Calculated properties

Within r2SCAN+U, NaMnPO4 [Cmcm] is found to have a formation energy from the elements of -2.5 eV per atom. LaIn3Se6 [P2_1/m] was studied in r2SCAN+rVV10, where its energy above the convex hull equals 24 meV per atom, its crystal binding energy relative to isolated atoms equals 3.91 eV per atom and its D_calc equals 6.22 g cm⁻³. Within DFT (r2SCAN), Ce2CoNi2 [C2/m] is found to have a magnetic polarization J of 0.015 T and a spin polarization at the Fermi level of -24 %. Within r2SCAN+U, Ba2AgPuO6 [I4/m] is found to have an Ag-site V_zz of 0.72 ×10²¹ V/m², an Ag quadrupolar asymmetry parameter η_Q of 0.07, a Ba-site V_zz of -10.2 ×10²¹ V/m², a Ba quadrupolar asymmetry parameter η_Q of 0.00, a magnitude of C_Q(Ba) of 58.0 MHz and a highest nuclear quadrupole resonance frequency of barium of 29.0 MHz. Mg3In4Ga2 [C2/c] was studied in DFT (r2SCAN), where its Ga-site V_zz equals -6.20 ×10²¹ V/m², its Ga quadrupolar asymmetry parameter η_Q equals 0.65, its magnitude of C_Q(Ga) equals 25.6 MHz and its highest nuclear quadrupole resonance frequency of gallium equals 13.7 MHz. Mg4Pd2Cu [R-3m] was studied in DFT (r2SCAN), where its N(E_F) equals 0.37 per eV per atom. Within DFT (r2SCAN), La2Pt3Ga4Al [P-4m2] is found to have a formation energy from the elements of -1.0 eV per atom. MnH2P3O10·2H2O [P2/c] was studied in hybrid DFT (HSE06), where its maximum absolute site-projected moment within Mn spheres equals 3.34 Bohr magnetons. AgGa4 [Cmcm] was studied in DFT (r2SCAN), where its shortest Ga–Ga distance equals 2.53 angstrom and its Ag–Ga nearest-neighbor distance equals 2.67 angstrom. Within hybrid DFT (HSE06), KAmO2(CO3) [P6_3/mmc] is found to have a computed minimum direct band gap of 2.56 eV. C8H8Cl2N4Zn [Ccce] was studied in r2SCAN+rVV10, where its CB effective mass m_n* within the layers equals 5.6 m₀, its DOS effective mass m_d* of the conduction band equals 3.6 m₀, its N_C (300 K) equals 1.7e+20 cm^-3, its energy of the next conduction band above the lowest one equals 0.00 eV, its effective mass of a hole (m*_h) equals 4.0 m₀ and its in-plane m_h* equals 3.9 m₀. Within DFT (r2SCAN), Fe2CoSi [Pmmm] is found to have a local magnetic moment on Co of 1.25 Bohr magnetons and a local magnetic moment on Si of -0.10 Bohr magnetons. Within DFT (r2SCAN), TiCuAgZn [F-43m] is found to have an absorption cross section per particle volume (C_abs/V) for a small sphere immersed in water, 400 to 700 nm of 16 μm²/μm³ and an absorption cross section per particle volume (C_abs/V) for a small sphere immersed in water, 700 to 1350 nm of 6.9 μm²/μm³. Within DFT (r2SCAN), MnRh5Ir2 [I4/mmm] is found to have an absorption cross section per particle volume (C_abs/V) for a small sphere immersed in water, 400 to 700 nm of 7.5 μm²/μm³ and an absorption cross section per particle volume (C_abs/V) for a small sphere immersed in water, 700 to 1350 nm of 1.8 μm²/μm³. Within DFT (r2SCAN), TiMnNi2Pt2Al2 [P-4m2] is found to have an ε″ (interband, 0.5 eV) of 40, an ε″ (interband, 0.75 eV) of 26, an ε″ (interband, 1 eV) of 17, an ε″ (interband, 1.25 eV) of 16, an ε″ (interband, 1.5 eV) of 19 and an ε″ (interband, 2 eV) of 19. Within DFT (r2SCAN), Y2PtSi3 [P6/mmm] is found to have an average volume per atom of 20 Å³/atom.